10H-SiC [P3m1]
functional: r²SCAN+rVV10
rigidity modulus: 202 GPa
Young's modulus E: 469 GPa
lab value: SiC (4-layer polytype, P63mc): Young's modulus 405 GPa (ceramic, mixed 4H/6H, powder with 3.36 wt% O, 3.15 g/cm3); SiC (α, P63mc): shear modulus 177 GPa (ceramic, sintered)

Co3Si [P6_3/mmc]
functional: r2SCAN meta-GGA
rigidity modulus: 78 GPa
Young's modulus E: 209 GPa

Zr7TaN8 [Fm-3m]
functional: r2SCAN meta-GGA
rigidity modulus: 160 GPa
Young's modulus E: 402 GPa

Sc4C3 [I-43d]
functional: DFT (PBEsol)
rigidity modulus: 76 GPa
Young's modulus E: 189 GPa

Y12Re5C15 [P-62m]
functional: r2SCAN meta-GGA
rigidity modulus: 76 GPa
Young's modulus E: 193 GPa

calcite-type cadmium(II) carbonate
functional: r²SCAN+rVV10
rigidity modulus: 37 GPa
Young's modulus E: 99 GPa

GeAs4Te7 [P-3m1]
functional: r2SCAN meta-GGA
rigidity modulus: 18 GPa
Young's modulus E: 45 GPa

OsCu63 [Fm-3m]
functional: r2SCAN meta-GGA
rigidity modulus: 58 GPa
Young's modulus E: 155 GPa

GaSn2Bi [I-42d]
functional: r²SCAN+rVV10
rigidity modulus: 22 GPa
Young's modulus E: 56 GPa

Tb2SiO5 [P2_1/c]
functional: r2SCAN meta-GGA
rigidity modulus: 62 GPa
Young's modulus E: 164 GPa

BaThO3 (barium thorium oxide) [Pnma]
functional: r2SCAN meta-GGA
rigidity modulus: 52 GPa
Young's modulus E: 136 GPa

Ti3CBi [Cmcm]
functional: r2SCAN meta-GGA
rigidity modulus: 56 GPa
Young's modulus E: 146 GPa

ZrTi3N4 [Cmmm]
functional: DFT (PBEsol)
rigidity modulus: 183 GPa
Young's modulus E: 453 GPa

La2NiOsO6 [R-3]
functional: r2SCAN meta-GGA
rigidity modulus: 67 GPa
Young's modulus E: 179 GPa

β-iron tetraphosphide
functional: r2SCAN meta-GGA
rigidity modulus: 126 GPa
Young's modulus E: 294 GPa

UMn4Al8 [I4/mmm]
functional: r2SCAN meta-GGA
rigidity modulus: 81 GPa
Young's modulus E: 192 GPa

SnSe3 [P2_1/m]
functional: r²SCAN+rVV10
rigidity modulus: 12 GPa
Young's modulus E: 31 GPa

NaNbS2 [P6_3/mmc]
functional: r2SCAN meta-GGA
rigidity modulus: 55 GPa
Young's modulus E: 134 GPa

Ti9C2N4 [P-3c1]
functional: r2SCAN meta-GGA
rigidity modulus: 122 GPa
Young's modulus E: 312 GPa

Tm6NpO12 [R-3]
functional: r2SCAN meta-GGA
rigidity modulus: 67 GPa
Young's modulus E: 177 GPa

Ni2Te4Br [Cmcm]
functional: r²SCAN+rVV10
rigidity modulus: 11 GPa
Young's modulus E: 29 GPa

La4Si3 [I-43d]
functional: r²SCAN+rVV10
rigidity modulus: 32 GPa
Young's modulus E: 80 GPa

double perovskite Ba2MgOsO6
functional: r2SCAN meta-GGA
rigidity modulus: 77 GPa
Young's modulus E: 194 GPa

Sc3HfN4 [Cmmm]
functional: r2SCAN meta-GGA
rigidity modulus: 181 GPa
Young's modulus E: 430 GPa